Computed values

Q: What does r²SCAN give for intermetallic Li3Ag6In in P21/m?
A: The compression modulus is 63 GPa.

Q: What does r²SCAN give for Cu2HgSiTe2Se2 in C2?
A: The compression modulus is 59 GPa.

Q: What does r²SCAN+rVV10 give for Sc3Sb2Se in Immm?
A: The compression modulus is 77 GPa.

Task: estimate the r²SCAN+U result for ZnCr3(SO4)6 in R3.
Answer: compression modulus 59 GPa

Q: What does r²SCAN give for lutetium tungsten oxide (Lu2WO6) in P2/c?
A: The compression modulus is 180 GPa.

Q: What does r²SCAN give for intermetallic IrIn2 in Fddd?
A: The compression modulus is 123 GPa.

Task: estimate the r²SCAN result for YNiC2 in Amm2.
Answer: compression modulus 166 GPa

Q: What does r²SCAN give for SrTiTeO6 in P312?
A: The compression modulus is 103 GPa.

Q: What does r²SCAN give for NaSm3Ti2Sb2O14 in P2/c?
A: The compression modulus is 171 GPa.

Task: estimate the r²SCAN result for Sc4ZnAl3 in Im-3m.
Answer: compression modulus 82 GPa

Task: estimate the r²SCAN result for lanthanum tin oxide (La10Sn4O3) in I4/mmm.
Answer: compression modulus 68 GPa

Q: What does r²SCAN give for antifluorite Rb2S in Fm-3m?
A: The compression modulus is 18 GPa.

Task: estimate the r²SCAN result for Li2SrSiTe4 in I-42m.
Answer: compression modulus 29 GPa

Q: What does r²SCAN+rVV10 give for magnesium cadmium tin phosphide (MgCdSn2P4) in I-4?
A: The compression modulus is 66 GPa.

Task: estimate the r²SCAN+rVV10 result for copper beryllium gallium selenide (CuBe2GaSe4) in I-4.
Answer: compression modulus 78 GPa

Q: What does r²SCAN+U+rVV10 give for Cu2(PO4)F in C2/c?
A: The compression modulus is 144 GPa.